Calculated properties

tetragonal Ca4Sb2O(001)/cubic CsPbF3(100) heterostructure | r2SCAN+rVV10 with HSE06 band edges | band offset VBM(Ca4Sb2O) − VBM(CsPbF3): 2.84 eV | band offset CBM(Ca4Sb2O) − CBM(CsPbF3): 1.44 eV
cubic AlP(110) with an orthorhombic MoO3(100) overlayer | r2SCAN+rVV10 | work of separation: 0.997 J/m2 | minimum interfacial distance: 1.67 Å | interfacial dipole shift: 1.21 eV
cubic InAs(110)/hexagonal MoTe2(0001) heterostructure | r2SCAN+rVV10 with HSE06 band edges | band offset VBM(InAs) − VBM(MoTe2): 0.106 eV | band offset CBM(InAs) − CBM(MoTe2): -0.812 eV
monoclinic PbTi3O7(100) with a cubic CaF2(110) overlayer, coincidence cell 3 | r2SCAN+rVV10 | work of separation: 1.01 J/m2 | minimum interfacial distance: 2.06 Å | interfacial dipole shift: -0.630 eV
orthorhombic Si2CN4(100) with a cubic Au(111) overlayer | r2SCAN+rVV10 (remark: this method failed a lab check: work of separation) | work of separation: 0.849 J/m2
cubic In2O3(110)/cubic BeS(110) heterostructure | r2SCAN+rVV10 with HSE06 band edges | band offset VBM(In2O3) − VBM(BeS): -2.17 eV | band offset CBM(In2O3) − CBM(BeS): -3.65 eV
cubic GaSb(111)B with a tetragonal In(101) overlayer, coincidence cell 2 | r2SCAN+rVV10 (remark: this method failed a lab check: work of separation) | work of separation: 0.995 J/m2
rhombohedral B6O(10-11) with a cubic RuAl(100) overlayer | r2SCAN+rVV10 (remark: this method failed a lab check: work of separation) | work of separation: 3.66 J/m2
Pm-3m SrTiO3(100) on P4mm BaTiO3(110), fit 3 | r2SCAN+rVV10 | work of separation: 1.82 J/m2 | minimum interfacial distance: 1.86 Å | interfacial dipole shift: 0.313 eV
Pm-3m Ti3AlN(110) on R-3 BaSnF6(01-12) | r2SCAN+rVV10 (remark: this method failed a lab check: work of separation) | work of separation: 3.44 J/m2
P63/mmc Ti(0001) on I4/mmm Tb2O2Te(103) | r2SCAN+rVV10 (remark: this method failed a lab check: work of separation) | work of separation: 2.14 J/m2
tetragonal SnO2(101) with a hexagonal Ti2AlN(10-10) overlayer, coincidence cell 3 | r2SCAN+rVV10 (remark: this method failed a lab check: work of separation) | work of separation: 2.68 J/m2
trigonal SiO2(10-10)/orthorhombic NdGaO3(110) heterostructure | r2SCAN+rVV10 with HSE06 band edges (remark: 4f levels left out) | band offset VBM(SiO2) − VBM(NdGaO3): -1.15 eV | band offset CBM(SiO2) − CBM(NdGaO3): 1.04 eV
rhombohedral KSmS2(10-14) with a tetragonal YSi2(103) overlayer | r2SCAN+rVV10 (remark: this method failed a lab check: work of separation) | work of separation: 0.546 J/m2
ML TiS3/ZrSiSe | r2SCAN+rVV10 | ideal work of separation (unrelaxed): 0.304 J/m2 | interlayer distance: 3.33 Å | work function Φ of the contact: 4.90 eV | vacuum level (VL) shift due to the added sheet: 0.180 eV
junction between InxGa1−xAs (x = 0.125) and InxGa1−xP (x = 0.5), strained to In0.5Ga0.5P (001) | HSE06 + spin-orbit coupling | band offset CBM(In0.5Ga0.5P) − CBM(In0.125Ga0.875As): 0.328 eV | band offset VBM(In0.125Ga0.875As) − VBM(In0.5Ga0.5P): 0.525 eV | theoretical bandgap of In0.125Ga0.875As: 1.08 eV | theoretical bandgap of In0.5Ga0.5P: 1.94 eV
orthorhombic AlGaN2(100) [wurtzite (11-20)] contacted by hexagonal RhTe(10-10) | r2SCAN+rVV10 with HSE06 band edges (remark: this method failed a lab check: a barrier's change between two metals on one substrate) | n-type Schottky barrier height: 2.23 eV | p-type Schottky barrier height: 2.16 eV
cubic Si(110)/rhombohedral LaAlO3(10-14) heterostructure | r2SCAN+rVV10 with HSE06 band edges | band offset VBM(Si) − VBM(LaAlO3): 4.47 eV | band offset CBM(Si) − CBM(LaAlO3): 0.340 eV [experiment: the interface of LaAlO3 with Si: conduction band offset = 2.4 eV (LaAlO3's edge is the higher); the interface of Si with LaAlO3 (amorphous): valence band offset = 3.2 eV (Si's edge is the higher)]
cubic KCl(100)/tetragonal CdZnTe2(001) [zincblende (100)] heterostructure | r2SCAN+rVV10 with HSE06 band edges | band offset VBM(KCl) − VBM(CdZnTe2): -3.21 eV | band offset CBM(KCl) − CBM(CdZnTe2): 1.85 eV
InAs/AlSb on InAs0.375P0.625(001) | HSE06 + spin-orbit coupling | band offset CBM(AlSb) − CBM(InAs): 1.18 eV | band offset VBM(InAs) − VBM(AlSb): -0.285 eV | theoretical bandgap of InAs: 0.317 eV | theoretical bandgap of AlSb: 1.21 eV [experiment: the interface of AlSb with InAs: conduction band offset = 1.3 eV (AlSb's edge is the higher); the interface of InAs with AlSb: valence band offset = 0.11 eV (AlSb's edge is the higher, 300 K)]
Fm-3m NaI(100) on I4/mmm Li2CN2(213), fit 2 | r2SCAN+rVV10 | work of separation: 0.324 J/m2 | minimum interfacial distance: 2.39 Å | interfacial dipole shift: 0.00716 eV
I4/mcm Zr2Si(101) on C2/c SrAl4O7(110) | r2SCAN+rVV10 (remark: this method failed a lab check: work of separation) | work of separation: 2.11 J/m2
Fm-3m SrF2(111) on P-62m CaAgAs(10-10) | r2SCAN+rVV10 with HSE06 band edges | band offset VBM(SrF2) − VBM(CaAgAs): -6.50 eV
P-4m2 AlInAs2(100) [zincblende (110)] on R3m InSe(0001) | r2SCAN+rVV10 | work of separation: 0.208 J/m2 | minimum interfacial distance: 3.42 Å | interfacial dipole shift: 0.00161 eV